DD-RSH-CAM gives the Ar interstitial (Ar_i) in hexagonal CdS (remark: a lower state may be missing; this method missed its lab check) an only stable charge of 0.00 e.

HSE06 gives a Nb substitutional on Ga (NbGa) in zincblende GaSb an only stable charge of 0.00 e.

DD-RSH-CAM predicts that a Be substitutional on Cd (BeCd) in cubic CdTe has an only stable charge of 0.00 e.

r2SCAN+rVV10 with HSE06 band edges gives interstitial Li in ZnTe in F-43m (remark: the carriers may be the host's own; a lower state may be missing; a further charge may be stable) an only stable charge of 1 e.

r2SCAN with HSE06 band edges gives a Sc substitutional on Ga (ScGa) in cubic ordered Ga0.75Al0.25P in P-43m (an ordered alloy) an only stable charge of 0.00 e.

r2SCAN+rVV10 with HSE06 band edges gives a Sb substitutional on Bi (SbBi) in rhombohedral Bi2Se3 in R-3m (remark: this method missed its lab check) an only stable charge of 0.00 e.

HSE06 predicts that a Se substitutional on Te (SeTe) in rhombohedral Bi3SbTe6 in R-3m (an ordered alloy, on the 3a site with 6 Bi neighbours at a mean 3.26 Å) (remark: this method missed its lab check) has an only stable charge of 0.00 e.

HSE06 gives a B substitutional on In (BIn) in tetragonal ordered In0.5Al0.5P in P-4m2 an only stable charge of 0.00 e.

HSE06 gives an Er substitutional on Sb (ErSb) in monoclinic BiSbTe3 in P2/m (an ordered alloy) (remark: this method missed its lab check) an only stable charge of 0.00 e.